Simulation summary

r2SCAN gives InAlO<sub>3</sub> (P6<sub>3</sub>/mmc) (at 300 K) a 50% thermal conductivity accumulation frequency of 86 1/cm and a 90% thermal conductivity accumulation frequency of 275 1/cm.
r2SCAN gives MgIn2(BO3)2 (P-1) (at 600 K) a 50% thermal conductivity accumulation frequency of 62 1/cm and a 90% thermal conductivity accumulation frequency of 232 1/cm.
r2SCAN predicts that zinc-blende BP (F-43m) (at 300 K) has a 50% thermal conductivity accumulation frequency of 184 1/cm and a 90% thermal conductivity accumulation frequency of 343 1/cm.
r2SCAN predicts that SbOF<sub>3</sub> (P2<sub>1</sub>2<sub>1</sub>2<sub>1</sub>) (at 600 K) has a 50% thermal conductivity accumulation frequency of 44 1/cm and a 90% thermal conductivity accumulation frequency of 310 1/cm.
r2SCAN+U gives Ba4CoRe2O12 (R-3m) (at 600 K) a 50% thermal conductivity accumulation frequency of 55 1/cm and a 90% thermal conductivity accumulation frequency of 346 1/cm.
r2SCAN+U gives CoTi<sub>4</sub>(PO<sub>4</sub>)<sub>6</sub> (R-3) (at 300 K) a 50% thermal conductivity accumulation frequency of 58 1/cm and a 90% thermal conductivity accumulation frequency of 250 1/cm.
r2SCAN+U predicts that BaCaCrF7 (P2/c) (at 300 K) has a 50% thermal conductivity accumulation frequency of 45 1/cm and a 90% thermal conductivity accumulation frequency of 209 1/cm.
r2SCAN gives Na<sub>3</sub>Sc(BO<sub>3</sub>)<sub>2</sub> (P2<sub>1</sub>/c) (at 300 K) a 50% thermal conductivity accumulation frequency of 79 1/cm and a 90% thermal conductivity accumulation frequency of 380 1/cm.